DFT results

crystal & symmetry & case & functional & remark & IP [eV] & measured \\
\hline
RhAsTe & - & (001)-oriented slab, around 12 angstroms thick, outermost arsenic swapped out for antimony & WC & - & 4.86 & - \\
zinc telluride(100) & P42/mnm & 7.4-Å-thick slab & HSE06 & - & 5.67 & ZnTe (cubic): ionisation energy = 5.76 eV (298 K, photoelectric threshold) \\
YGaN2(11-20) & P3m1 & 7.0-Å-thick slab & vdW-DF & - & 3.59 & - \\
Lu2Ge2O7 & C2/m & (110) surface, 5.4 Å film & HLE16 & - & 8.23 & - \\
TiSiC2 & R3m & (11-20) surface, 6.3 Å film & HSE06 & doubtful: the cells may differ in a second way, such as a distortion that only some of them made, so their differences needn't come from the stated change & 4.67 & - \\
Cd2ZnSe3 & P3m1 & (11-20) surface, 10.5 Å film & HSE06 & - & 6.25 & - \\
scandium sesquitelluride(010) & C2/m & 12.2-Å-thick slab & HSE06 & - & 5.35 & - \\
LiSr2RuO6(100) & I4/m & 5.4-Å-thick slab & PBEsol & - & 5.54 & - \\
melilite-type Ba2CuGe2O7(100) & - & 8.5-Å-thick slab & HISS & - & 5.54 & - \\
MgCdSeTe(11-20) & R3m & 6.6-Å-thick slab & HSE06 & - & 6.05 & - \\
RhAsS & P213 & (001) surface, 14.4 Å film & MVS & - & 5.29 & - \\
In3NP2(110) & Cmc21 & 11.5-Å-thick slab & N12 & - & 5.01 & - \\
V2AgO6(100) & P-1 & 13.8-Å-thick slab & HSE06 & doubtful & 7.76 & - \\
Mg2Cd3SSe4(11-20) & R3m & 4.2-Å-thick slab & r²SCAN & - & 6.29 & - \\
CaBi2O4(001) & C2/m & 6.1-Å-thick slab & r²SCAN & - & 5.72 & - \\
pyrite-type SiN2(001) & - & 11.1-Å-thick slab & HSEsol & - & 6.72 & - \\
MgZn3SSe3(010) & Cm & 6.0-Å-thick slab & LDA & - & 6.22 & - \\
In5P3Sb2 & C2 & (100) surface, 19.4 Å film & optPBE-vdW & - & 4.45 & - \\
rock-salt lead polonide(001) & - & 13.1-Å-thick slab & rVV10 & - & 4.64 & - \\
SrCa8Bi6 & R-3 & (0001) surface, 14.5 Å film & HSE06 & - & 3.57 & - \\
Ga4AlN2As3(11-20) & R3m & 3.7-Å-thick slab & BEEF-vdW & - & 5.68 & - \\
WMoS2Se2 & P2/m & two-dimensional crystal, number of layers: 3 & vdW-DF2 & doubtful & 5.55 & - \\
Sr2CdSb2(110) & Cmc21 & 9.1-Å-thick slab & PBEsol & - & 3.18 & - \\
SrSnS2(100) & Pmn21 & 10.4-Å-thick slab & HSE06 & - & 4.07 & - \\
RbNaHg2Br6(11-20) & R-3 & 10.7-Å-thick slab & r²SCAN & doubtful: the cells may differ in a second way, such as a distortion that only some of them made, so their differences needn't come from the stated change & 7.04 & - \\
KHBr2(11-20) & P63/mmc & 7.7-Å-thick slab & r²SCAN+rVV10 & - & 6.44 & - \\
arsenic dioxide & - & two-dimensional crystal & LDA & - & 8.45 & - \\
Zr3S2Se4 & C2/m & sheet, 2 layers & vdW-DF & - & 5.83 & - \\
Pb6Se5Te(10-10) & P-3m1 & 7.5-Å-thick slab & PBEsol & - & 5.05 & - \\
SrGaAlSe4(101) & P4/nbm & 12.0-Å-thick slab & LDA & - & 5.97 & - \\
CdC4N2H4Cl2(100) & C2/m & 11.5-Å-thick slab & PBEsol & - & 6.42 & - \\
Ca3Ga2O6(101) & I4/mmm & 11.1-Å-thick slab & r²SCAN & - & 5.38 & - \\